Calculated properties

Crystal & Symmetry & System & Method & Remark & Surface energy [J/m2] \\
\hline
(041) Pt$_2$La$_3$Si$_3$ surface & Cmcm, no. 63 & - & DFT (r2SCAN) & - & 1.06 \\
(101) Cd$_{11}$VC$_{12}$N$_{24}$ surface & C2/m, no. 12 & - & DFT (r2SCAN) & - & 0.43 \\
Sc4CN & P2/m & (100) surface & DFT (r2SCAN) & - & 1.17 \\
Zr24P8H & P2 & (201) surface & r²SCAN+rVV10 & - & 2.10 \\
(10$\bar{1}$3) Rh$_3$ZrGe$_2$ surface & P6$_3$/mmc, no. 194 & - & DFT (r2SCAN) & - & 1.86 \\
(10$\bar{1}$0) TaHfScO$_6$ surface & P321, no. 150 & - & DFT (r2SCAN) & - & 1.36 \\
(201) perovskite RuYO$_3$ surface & - & - & DFT (r2SCAN) & may be polar & 1.63 \\
(1$\bar{1}$0) Mo$_4$TbCaNa$_3$O$_{16}$ surface & P$\bar{1}$, no. 2 & - & DFT (r2SCAN) & - & 0.54 \\
(10$\bar{1}$0) Ti$_4$GeN$_3$ surface & P6$_3$/mmc, no. 194 & - & r²SCAN+rVV10 & - & 2.07 \\
(110) Ti$_4$ON$_4$ surface & I4/m, no. 87 & - & r²SCAN+rVV10 & - & 1.95 \\
(111) B2 AlPd surface & - & - & DFT (r2SCAN) & - & 1.56 \\
(110) In$_2$Ag$_2$GeS$_6$ surface & Cc, no. 9 & - & DFT (r2SCAN) & - & 0.31 \\
(100) HfCa$_6$O$_8$ surface & Fm$\bar{3}$m, no. 225 & - & DFT (r2SCAN) & - & 0.84 \\
(11$\bar{2}$2) Mn$_3$Hf$_2$Ge surface & P6$_3$/mmc, no. 194 & - & DFT (r2SCAN) & - & 1.96 \\
(110) GaCu$_8$ surface & I4/mmm, no. 139 & - & r²SCAN+rVV10 & - & 1.87 \\
(100) Ga$_5$Ba$_3$CsSe$_{10}$Cl$_2$ surface & P1, no. 1 & - & r²SCAN+rVV10 & - & 0.45 \\
(10$\bar{1}$) Mg$_2$Si$_5$N$_8$ surface & P2$_1$, no. 4 & - & DFT (r2SCAN) & - & 1.92 \\
La2CCl & R-3m & (10-14) surface & DFT (r2SCAN) & - & 0.68 \\
(102) BeV$_{20}$Si$_4$C$_7$ surface & Cmm2, no. 35 & - & DFT (r2SCAN) & - & 2.98 \\
(130) MnK$_2$Se$_2$ surface & Ibam, no. 72 & - & DFT (r2SCAN) & - & 0.27 \\
(010) WNbTa surface & Fmm2, no. 42 & - & DFT (PBEsol) & - & 2.78 \\
(110) BiZnPt surface & F$\bar{4}$3m, no. 216 & - & DFT (r2SCAN) & - & 0.66 \\
(11$\bar{2}$0) IrB surface & P$\bar{6}$m2, no. 187 & - & DFT (r2SCAN) & - & 2.28 \\
(13$\bar{1}$) SnZnCu$_2$Te$_2$Se$_2$ surface & C2, no. 5 & - & r²SCAN+rVV10 & - & 0.53 \\